{"compound": "Ga₂CO", "space_group": "P3m1", "system": "uniaxial strain ∥ [11-20]: -1.5%", "method": "PET-OMat-S (machine-learned potential)", "energy relative to the unstrained structure [meV per atom]": 1.855, "tension-positive uniaxial stress [GPa]": -3.216}
{"compound": "hafnium platinum germanide HfPtGe₂", "space_group": "Pmn2₁", "system": "-1% biaxial strain parallel to (001)", "method": "PET-OMAD-S (machine-learned potential)", "energy relative to the unstrained structure [meV per atom]": 1.600, "mean in-plane normal stress in the tension-positive convention [GPa]": -1.488}
{"compound": "2H-zinc(II) selenide", "system": "(0001) in-plane biaxial strain of +1.5%, no out-of-plane cell relaxation", "method": "PET-OMat-S+D3(BJ) (machine-learned potential)", "energy relative to the unstrained structure [meV per atom]": 4.500, "mean in-plane normal stress in the tension-positive convention [GPa]": 2.058}
{"compound": "lithium metagermanate (Li₂GeO₃)", "space_group": "Cmc2₁", "system": "+0.5% biaxial strain parallel to (010)", "method": "r²SCAN", "energy relative to the unstrained structure [meV per atom]": 0.248, "mean in-plane normal stress in the tension-positive convention [GPa]": 0.751}
{"compound": "bismuth(III) telluride (Bi₂Te₃)", "system": "sheet, +2% uniaxial strain along the shortest lattice vector", "method": "PET-OMat-S+D3(BJ) (machine-learned potential)", "energy relative to the unstrained structure [meV per atom]": 1.784, "uniaxial membrane stress (negative in compression) [N/m]": 0.841}
{"compound": "Cd5S3Se2", "space_group": "R3m", "system": "+2% biaxial strain in the (0001) plane", "method": "Stillinger-Weber (force field)", "energy relative to the unstrained structure [meV per atom]": 8.006, "mean in-plane normal stress in the tension-positive convention [GPa]": 2.406}
{"compound": "cesium hexaiodostannate(IV) double perovskite", "system": "+1% biaxial strain parallel to (110)", "method": "PBE+D3", "energy relative to the unstrained structure [meV per atom]": 0.648, "mean in-plane normal stress in the tension-positive convention [GPa]": 0.218}
{"compound": "corundum-type In2O3", "space_group": "R-3c", "system": "+1% biaxial strain in the (0001) plane", "method": "PBE", "energy relative to the unstrained structure [meV per atom]": 2.207, "mean in-plane normal stress in the tension-positive convention [GPa]": 2.842}
{"compound": "Mg₃F₂Br₄", "space_group": "I4/mmm", "system": "+1.2% biaxial strain parallel to (001)", "method": "PET-MAD-S 1.6 (machine-learned potential)", "energy relative to the unstrained structure [meV per atom]": 1.393, "mean in-plane normal stress in the tension-positive convention [GPa]": 0.712}
{"compound": "MoWGe₂Si₂", "space_group": "P4mm", "system": "uniaxial strain ∥ [110]: +1%", "method": "PET-OMat-S (machine-learned potential)", "energy relative to the unstrained structure [meV per atom]": 1.630, "tension-positive uniaxial stress [GPa]": 3.586}
{"compound": "AlBN₂", "space_group": "R3m", "system": "(0001) in-plane biaxial strain of +2%, no out-of-plane cell relaxation", "method": "PBEsol", "energy relative to the unstrained structure [meV per atom]": 11.58, "mean in-plane normal stress in the tension-positive convention [GPa]": 11.10}
{"compound": "Sc4AlN5", "space_group": "I4/mmm", "system": "+2% uniaxial strain along [100], other dimensions held", "method": "PBE", "energy relative to the unstrained structure [meV per atom]": 5.213, "tension-positive uniaxial stress [GPa]": 7.834}